Simulation summary

PBEsol predicts that NaMoGa2F6 (space group Fm-3m) has a total magnetic moment per atom of 0.30 Bohr magnetons per atom.
TASK gives hexagonal Gd2O3 (space group P-3m1) a total magnetic moment per atom of 2.80 Bohr magnetons per atom.